Computed values

We ran rev-vdW-DF2 on SiH<sub>3</sub>CH<sub>3</sub> on Mo<sub>3</sub>Si(110) with Si termination and an F precoverage of 17.7 per nm² (1.35 nm² cell) (remark: this method missed its lab check on clean surfaces; the surface itself rearranges) and found that its adsorption energy, with more negative values meaning stronger binding is -0.25 eV.
When the earliest intermediate in the hydrolysis under H<sub>3</sub>O⁺ acid of the Si-O bond joining Si(OSiH<sub>3</sub>)(OH)<sub>2</sub> to OSiH<sub>3</sub> (a SiO<sub>2</sub> cluster model) in water (6 further explicit waters, etchant at 1 mol/L, associative path; at this point: adduct) is calculated with B3LYP-D4/C-PCM, the Si-O bond distance (bond to the leaving group) is 1.728 Å.
We ran optB88-vdW//rev-vdW-DF2 on the reaction Rh(acac)(cod)* → Rh(acac)* + cod* on Rh(111) precovered with 5.7 NH per nm² (1.57 nm² cell, acac: acetylacetonate, cod: 1,5-cyclooctadiene) (remark: the same calculation in rev-vdW-DF2 missed its lab check on clean surfaces' barriers; any barrier to entering the layer is left out; only an estimate, as no saddle converged) and found that its transition-state energy referenced to the vapor-phase reactant is 0.32 eV.
When H<sub>2</sub>O<sub>2</sub>-mediated Ti–O bond scission in the TiO<sub>2</sub> model cluster Ti(OH)<sub>2</sub>F-OTi(OH)<sub>3</sub> in water without cleavage of the etchant's O–O bond (3 further explicit waters, etchant at 1 mol/L, an alternative to the lowest path found, a path on which the metal first binds the new group) is calculated with ωB97M-V/SMD//B3LYP-D4 (remark: this method missed its lab check; the metal has fewer neighbors than in many solids, so may react far more easily than its film; the metal may hold too few waters; ωB97M-V's barriers on metals are below measured ones; forms with a further bridge, which can be much lower, were left out), the ΔG‡ at 25 °C (maximum rise in G from the reactants or any prior minimum) is 50.8 kJ/mol.
We ran PBEsol on HSE06 geometries on Zn on a lattice site complexed with Li at an interstitial site (Zn<sub>Si</sub>–Li<sub>i</sub>) in Si (charge 0, spin 1/2, about C1 symmetry, nucleus: Si with 4 Si at 2.36 to 2.37 Å, 3.82 Å from the atom with the most spin) (remark: probably depends on the cell's size) and found that its net spin within the atom's Voronoi cell is 0.025 electrons.
We ran r²SCAN with half a core hole on an O atom (of a hydroxyl; neighbours In at 2.15 Å (which has 6 O), In at 2.24 Å (6 O), In at 2.39 Å (5 O); H at 0.981 Å; 0.98 Å from the defect) at interstitial H (charge +1; as a hydroxyl; nearest metals Ga at 2.6 Å, In at 2.6 Å, Ga at 2.7 Å, In at 2.8 Å and In at 3.0 Å) in amorphous phase of In-Ga-Zn-O with 2:3:1 cation stoichiometry (remark: such values missed their lab check; a learned potential made the glass) and found that its O K-edge XANES onset shift (same atom, with defect minus without) is 2.29 eV and its O K-edge absorption centroid shift relative to the same atom without the defect is 1.59 eV.
When heavily vanadium-doped 3C-SiC (F-43m, doping concentration 1.5×10²¹ cm⁻³, 3.12% C-site substitution) (periodic array of neutral dopants, at the undoped r2SCAN lattice, site symmetry 3m, no spin-orbit coupling) is calculated with TASK on r²SCAN geometries (remark: not checked against measurements; the valence band edge is ill-defined), the computed second-lowest majority-spin in-gap impurity band, mean energy above the VBM is 1.45 eV, the computed second-lowest majority-spin gap impurity band minimum relative to the VBM is 1.14 eV, the computed maximum energy of the second-lowest majority-spin in-gap impurity band above the VBM is 1.61 eV, the filling of the second-lowest majority-spin impurity band in the gap is 100 %, the share on V of the second-lowest majority-spin impurity band in the gap is 63 % and the site-projected weight on the neighbors of V (second in-gap impurity band from the bottom, majority spin) is 6 %.
When oxygen interstitial near the heterointerface of an amorphous SiO<sub>2</sub> film on amorphous InGaZnO<sub>4</sub> (5.7 Å into the amorphous InGaZnO4 from interface 1, bonded to 1 In + 1 O + 1 Zn at charge +2, bonded to 2 Ga + 1 In + 1 Zn at charge -2) is calculated with HSE06 (remark: one site in one model; its depth differs with its charge), the total spin magnetisation in charge state +1 is 1 μ_B, the distance from the O atom to its nearest bonded neighbour, O, charge state +1 is 1.303 Å, the IAO partial charge on O (charge state +1) is -0.35 e and the largest atomic Hirshfeld spin population, on O, charge state +1 is 0.49 μ_B.
We ran LDA on wurtzite AlN with Ca on 16.7% of the cation sites and Ge on 16.7% of the cation sites (stress-free, one quasi-random Al32Ca8Ge8N48 cell, lowest unconstrained path found for polarization reversal in 48 formula units) (remark: not checked against measurements) and found that its polarization switching barrier is 60.8 meV per formula unit.
We ran HISS on O-vacancy defect in an a-In-Mg-O film composition of In:Mg = 5:1 (atomic) (Fermi level at the conduction band minimum, against ½O2) (remark: a learned potential made the glass; not checked against measurements; some of its traps are shallow in r2SCAN, and may ionise in a larger cell) and found that its formation energy standard deviation among defect sites, charge 0 is 0.45 eV.
When the recoil ejection of AlCl from the surface of (111) surface of aluminum, initially bare, with 1.2 chlorine atoms added per square nanometer (kick along the outward normal to the group fragment of 1 Al and 1 Cl as a whole, which has 6 Al-Al bonds to the surface and whose Al lies 2.18 Å below the highest atom, 0.83 nm² cell at 0 K) is calculated with PBEsol on r²SCAN geometries (remark: the same calculation in r2SCAN missed its lab check on differences between elements' cohesive energies), the frozen-atom removal energy (to take neutral fragment of 1 Al and 1 Cl far away with every atom frozen) is 2.56 eV.
We ran r²SCAN+rVV10 on scandium and chlorine co-doped monoclinic ZrO<sub>2</sub> (P21/c) with cation-site and anion-site dopant fractions of 6.25% and 3.12% respectively (stress-free, one quasi-random Zr30Sc2O62Cl2 cell) and found that its unit-cell angle β is 98.9 ° and its volume/cation is 35.17 Å^3.